| compound | symmetry | case | theory | remark | result |
|---|---|---|---|---|---|
| zinc titanium nitride | P3m1 | - | r²SCAN+rVV10 | - | harmonic average of the effective mass of holes over crystal directions 0.426 mₑ |
| Mg₃Mn₃Se₂Te₄ | P3m1 | - | vdW-DF | doubtful: it includes the strain energy of another functional's geometry | enthalpy of formation -0.67 eV/atom |
| Rh4CuZnGa2 | I4mm | - | PBEsol | - | enthalpy of formation -0.49 eV/atom |
| Ce₄CuIn₃ | P4/mmm | - | PET-OMat-S (machine-learned potential) | - | C44 44.99 GPa; Poisson's ratio (Hill) 0.262 |
| Bi₃InS₂Te₄ | R3m | - | rev-vdW-DF2 | - | V/N 30.5 Å^3/atom |
| Sc2ZrPd | P4/mmm | -1% biaxial strain in the (001) plane | LAK | - | mean Fermi velocity ⟨vF⟩ 3.033 10⁵ m/s |
| MgCdPd₄Ga₂ | P4/mmm | - | MACE-MPA-0 (machine-learned potential) | - | enthalpy of formation -0.60 eV/atom |
| Ba₄GeTeIBr | Imma | Imma ordering, 100% unlike pairs | r²SCAN | - | enthalpy of formation -1.72 eV/atom |
| Sc₅PdAl₄ | P4/mmm | same cell size and shape as Sc₅PdGa₄ | HSE12+SOC | - | calculated band gap Eg 0.00 eV |
| Co₅Pd₂Ni | R3m | - | PBEsol | - | enthalpy of formation 0.09 eV/atom |
| C₁₄H₁₀Ga₂Cl₄O₄ | P-1 | - | r²SCAN+D3(BJ) | - | wavenumber of the lowest-lying optical phonon at the Brillouin zone centre (negative if imaginary) 45.28 cm⁻¹ |
| TiZnIn2 | P4/mmm | - | r²SCAN | - | C13 57.02 GPa; C33 167.5 GPa; C44 52.48 GPa; Poisson's ratio (Hill) 0.255; polycrystalline longitudinal sound velocity 4.672 km/s; isotropic aggregate VS 2.679 km/s |
| Pb₂NbO₄ | I4/mmm | - | SevenNet-0 (machine-learned potential) | - | enthalpy of formation -1.68 eV/atom |
| YPd₅Se | P4/mmm | - | v2-sregTM | - | average DOS within approximately ±0.2 eV of the Fermi level 0.481 states/eV per atom |
| Ba₃CaHf₂O₈ | P-3m1 | - | GW (G₀W₀@HSE06) | - | calculated Eg (direct) 5.776 eV |
| NbRh₂ | Fd-3m | - | PET-OMat-S (machine-learned potential) | - | V/N 15.7 Å^3/atom |
| Zr₂PdSi₂ | Immm | - | PBEsol+DMFT | - | largest long-lived d-shell local moment in the paramagnetic state 0.023 μB; largest instantaneous d-shell moment m_inst 0.794 μB; effective mass enhancement 1.005 |
| Mn₅Au | P-62m | - | r²SCAN | doubtful | B0 82 GPa |
| BaSr₂CaMg₄Co₄Ga₈ | I4/mmm | - | r²SCAN | - | enthalpy of formation -0.24 eV/atom |
| Ru₂NiSnSi₂ | P4/mmm | same cell size and shape as Ru₂NiGeSi₂ | r²SCAN | - | average DOS within approximately ±0.2 eV of the Fermi level 0.341 states/eV per atom; Poisson's ratio (Hill) 0.363; polycrystalline longitudinal sound velocity 6.655 km/s; isotropic aggregate VS 3.090 km/s; elastic Debye temperature θD 448.3 K |
| Au₄Cu₃Hg | I4/mmm | - | r²SCAN | doubtful | average DOS within approximately ±0.2 eV of the Fermi level 0.322 states/eV per atom |
| ordered Hf₀.₅Zr₀.₅Ag₄ | C2/m | - | PBEsol | - | enthalpy of formation -0.04 eV/atom |
| Fe₂RhMn₃Ni₂ | R3m | - | r²SCAN | - | net spin moment 2.34 μB per atom |
| Ag₄In₃Sn₃ | P3m1 | - | MS2 | doubtful: it includes the strain energy of another functional's geometry | enthalpy of formation -0.02 eV/atom |
| Mn₆Fe₃Co₂Ni | Cm | +1.5% (001) biaxial strain | PET-OMAD-S (machine-learned potential) | - | strain-induced change in total energy 6.678 meV per atom; mean in-plane stress σ∥ (positive = tensile) 6.914 GPa |
| ZrNbSe3Te | Pm | +1.5% biaxial strain in the (001) plane | HSE12s | - | average DOS within approximately ±0.4 eV of the Fermi level 0.449 states/eV per atom |
| RuCu₂Al₃ | P-3m1 | - | r²SCAN | - | C33 309.4 GPa; C44 55.80 GPa; Poisson's ratio (Hill) 0.304; polycrystalline longitudinal sound velocity 6.287 km/s; isotropic aggregate VS 3.334 km/s; elastic Debye temperature θD 471.5 K |
| Ag₅Li₃ | P4/mmm | -1% (110) biaxial strain | v2-sregTM | - | average DOS within approximately ±0.2 eV of the Fermi level 0.345 states/eV per atom |
| Cr₄ZnGa | P4/nmm | - | PBEsol | not the ground state; doubtful; without LO-TO splitting | highest optical phonon frequency at Γ 343 cm⁻¹ |
| SnHg₂F₆ | P-62m | - | r²SCAN | - | calculated band gap Eg 0.00 eV |
| Cu₃GaTe₄ | I-42m | - | PET-OMat-S (machine-learned potential) | - | C44 11.99 GPa; Poisson's ratio (Hill) 0.421; polycrystalline longitudinal sound velocity 3.229 km/s; isotropic aggregate VS 1.196 km/s; elastic Debye temperature θD 135.2 K |
| SnSi₅ | P-3m1 | - | LAK | - | V/N 22.5 Å^3/atom |